amorphous InGaZnO4 with a low mass density of 4.75 g cm⁻³, Zn atom (bonded to 4 O; 2.81 Å from the defect) at an O vacancy holding two H (charge +2; as one H on metal and a hydroxyl; the missing O was bonded to 1 Ga and 2 Zn; nearest metals Ga at 1.8 Å, Zn at 2.5 Å, Zn at 2.8 Å, In at 3.1 Å and Ga at 3.7 Å) by r2SCAN (remark: not checked against measurements; a learned potential made the glass; without the cell's charged background, about 0.2 eV higher per unit of positive charge; with the core hole its sign may differ) → initial-state Zn 1s binding-energy shift (relative to its element's mean in the defect-free film) 0.06 eV, initial-state Zn 1s binding-energy shift (relative to the same atom without the defect) 0.52 eV
the reaction CO* → C* + O* on Al-terminated Al3Ta(110) by rev-vdW-DF2 (remark: this method missed its lab check) → activation barrier from the adsorbed reactant 0.78 eV, energy of the transition state relative to the gas-phase reactant -0.18 eV